crystal  space group  system  method  average nearest-neighbor distance [Å]  z_max − z_min of the slab's atomic positions [Å]  shortest nearest-neighbor distance [Å]
RbK2I3 (11-20)  P-3m1, No. 164  12.6 Å film  hybrid DFT (HSE06)  3.525  10.27  3.446